| crystal | case | theory | remark | segregation energy from the ninth atomic layer to the seventh atomic layer (negative if favourable) [eV] |
|---|---|---|---|---|
| bare GaAs (001) slab with a c(4×4)β surface reconstruction | neutral Cd atom on Ga's site, 1.28 nm² cell | HSE06-D3(BJ)//r²SCAN+rVV10 | r2SCAN+rVV10 missed its lab check; its electronic state is in doubt; may include the trapping of the dopant's carrier | -0.06 |